Simulation summary

Q: What does r²SCAN give for Au₄MnZr [P4/mmm, no. 123]?
A: The fractional change in magnetic moment per fractional change in volume is 0.28 and the incompressibility K is 142 GPa.

Task: estimate the HSE result for SnMnTl₂Cl₆ [R3̄, no. 148].
Answer: calculated bandgap 3.32 eV

Q: What does r²SCAN+rVV10 give for C₆HCl₆N [Pbcm, no. 57]?
A: The electron effective mass along b is 1.9 m_0, the electron effective mass m_e* along the a direction is 20 m_0 and the conduction-band effective mass along c is 21 m_0.

Q: What does r²SCAN+rVV10 give for L-antimony(III) oxyfluoride [Pnma, no. 62]?
A: The m_h* along b is 0.70 m_0, the m_h* along c is 0.86 m_0 and the m*_h,a is 5.7 m_0.